Q: What does r2SCAN give for LaRu2RhB2 in Cmmm?
A: The electrons per atom (filled shells, La 5d) is 2.1, the band centre from the Fermi level (filled shells, La 5d) is -2.75 eV, the electrons per atom (filled shells, La 4f) is 0.3, the band centre from the Fermi level (filled shells, La 4f) is -1.61 eV, the electrons per atom (filled shells, Ru 4d) is 7.2 and the band centre from the Fermi level (filled shells, Ru 4d) is -2.43 eV.

Task: estimate the r2SCAN result for TiFe6Si5 in Immm.
Answer: interband ε2 (0.5 eV) 18, interband ε2 (0.75 eV) 22, interband ε2 (1 eV) 17, interband ε2 (1.25 eV) 17, interband ε2 (1.5 eV) 16 and interband ε2 (2 eV) 17

Q: What does r2SCAN give for Zr2Pt2Ag in P4/mbm?
A: The calculated band gap with spin-orbit coupling is 0.00 eV.

Q: What does HSE06 give for CrCmS3 in Pnma?
A: The calculated least direct gap is 1.18 eV and the calculated band gap with spin-orbit coupling is 1.16 eV.

Q: What does r2SCAN+rVV10 give for LaInTe2 in R3m?
A: The energy of formation is -1.18 eV/atom.

Q: What does r2SCAN give for VFe5 in P4/mmm?
A: The plasma frequency is 4.42 eV, the rms Fermi velocity is 4.22 ×10⁵ m/s, the resistivity times mean free path is 11.8 ×10⁻¹⁶ Ω m², the lowest plasma frequency is 4.35 eV, the highest plasma frequency is 4.56 eV and the resistivity times mean free path along best axis is 10.9 ×10⁻¹⁶ Ω m².

Q: What does r2SCAN give for LaY2Pt in Pnma?
A: The volume is 29.7 Å³/atom.

Task: estimate the r2SCAN+U result for BaNp6F25 in R-3m.
Answer: states at the Fermi level per eV per atom of its element (Ba 5d) 0.001, states at the Fermi level per eV per atom of its element (Np 6d) 0.016, states at the Fermi level per eV per atom of its element (Np 5f) 1.70 and states at the Fermi level per eV per atom of its element (F 2p) 0.017

Task: estimate the r2SCAN result for VCuAl in P4/nmm.
Answer: energy of formation -0.22 eV/atom

Q: What does r2SCAN give for Mg4Pd2InGa in P-6m2?
A: The elastic constant (C11) is 141 GPa, the elastic constant (C12) is 80.6 GPa, the elastic constant (C13) is 40.0 GPa, the elastic constant (C33) is 111 GPa and the elastic constant (C44) is 34.0 GPa.

Q: What does HSE06 give for Na2GeIr2S6 in C2/m?
A: The calculated least direct gap is 2.60 eV, the calculated band gap with spin-orbit coupling is 2.54 eV and the calculated least direct gap with spin-orbit coupling is 2.55 eV.

Task: estimate the r2SCAN result for Pd6AgGa in P4/mmm.
Answer: colour CIELAB (L*) 83, colour CIELAB (a*) 0.00, colour CIELAB (b*) 4 and colour CIELAB (C*) 4

Q: What does r2SCAN+U give for CrSn2O5 in P-1?
A: The volume is 12.3 Å³/atom.

Task: estimate the r2SCAN result for Rb3CdNp2O9 in P-3m1.
Answer: electron density of states mass 36 m_e, effective density of conduction states at 300 K 5.4e+21 per cm³, distance to the next conduction band of its spin 0.01 eV, hole density of states mass 29 m_e, effective density of valence states at 300 K 3.9e+21 per cm³ and distance to the next valence band of its spin 0.30 eV

Task: estimate the HSE06 result for RbMn3AlO8 in Cm.
Answer: calculated band gap 3.26 eV

Task: estimate the r2SCAN result for ScFe3Rh4 in P4/mmm.
Answer: log moment slope with log volume 0.29 and hydrostatic bulk modulus 191 GPa

Task: estimate the r2SCAN result for Nb4AuB2S in P-6m2.
Answer: interband ε2 (3 eV) 19 and interband ε2 (5 eV) 10

Task: estimate the r2SCAN+U result for RbFe(CO3)2 in R-3.
Answer: distance to the next valence band of its spin 0.05 eV

Task: estimate the r2SCAN+rVV10 result for KBa2InI6 in R3.
Answer: electrons per atom (filled shells, In 5p) 1.0, electrons per atom (filled shells, I 5p) 5.7 and band centre from the valence band top (filled shells, I 5p) -1.72 eV

Q: What does HSE06 give for Mg3Al7Si4O22 in Amm2?
A: The calculated least direct gap is 3.13 eV.

Task: estimate the r2SCAN result for Cs3Na2CuF9 in P-3m1.
Answer: states at the Fermi level per eV per atom of its element (Cu 3d) 1.79 and states at the Fermi level per eV per atom of its element (F 2p) 0.88

Task: estimate the r2SCAN result for Fe3Ir13 in Amm2.
Answer: elastic constant (C11) 492 GPa, elastic constant (C12) 229 GPa, elastic constant (C13) 223 GPa, elastic constant (C22) 488 GPa, elastic constant (C23) 252 GPa and elastic constant (C33) 495 GPa

Q: What does r2SCAN+U shifted to the HSE06 gap give for BaMn3(CO3)4 in R32?
A: The refractive index at long wavelengths is 1.71, the electronic permittivity is 2.93, the refractive index at 589 nm is 1.73, the birefringence at long wavelengths is 0.171, the birefringence at 589 nm is 0.182 and the Abbe number is 50.

Task: estimate the r2SCAN result for MgGaAl14 in Amm2.
Answer: bulk modulus 82 GPa